First-principles data

| Crystal | Space group | Case | Functional | Remark | Result |
|---|---|---|---|---|---|
| L12 PdAu3 | Pm-3m | - | MACE-MPA-0 (machine-learned potential) | without LO-TO splitting | highest zone-center phonon 152 cm⁻¹ |
| Ge2SSe3 | - | sheet | GGA-PBEsol | doubtful | density of states within about 0.2 eV of the Fermi level 0.193 states/eV per atom |
| Ga2AlPAs2 | #156 | - | LDA | - | transverse speed of sound in a polycrystal 3.257 km/s; elastic Debye temperature 387.6 K |
| Y2Si3P4O3 | #113 | - | HSE06@PBE | - | theoretical smallest direct gap 2.441 eV |
| Au5Sb | #155 | - | PW91 | - | density of states within about 0.2 eV of the Fermi level 0.290 states/eV per atom |
| CdMgBr4 | - | sheet | GGA-PBE | - | mean distance to the nearest neighbour 2.730 Å; height between the outermost atoms 3.110 Å; lattice constant a 3.963 Å; lattice constant b 6.892 Å; mean distance from the Mg site to its 6 nearest neighbours 2.719 Å |
| MoS2 | - | sheet | GGA-PBE | without LO-TO splitting | highest zone-center phonon 458 cm⁻¹ |
| GeSiO4 | #3 | - | mBJ | - | theoretical smallest direct gap 6.965 eV |
| CoPdNi | #156 | - | revTPSS | - | density of states within about 0.2 eV of the Fermi level 1.150 states/eV per atom; mean Fermi velocity 3.191 10⁵ m/s; spin polarisation near the Fermi level -70.94 %; largest spin moment on one atom 1.858 μB |
| CdZnTe2 | #156 | +1% (0001) biaxial strain | r²SCAN | - | lowest optical phonon at the zone centre (negative if imaginary) 35.24 cm⁻¹ |
| HfSi3C2Ge2 | #156 | - | PW91 | - | density of states within about 0.2 eV of the Fermi level 0.274 states/eV per atom |
| GeNbO3 | Amm2 | - | GGA-PBE | - | density of states within about 0.2 eV of the Fermi level 0.370 states/eV per atom |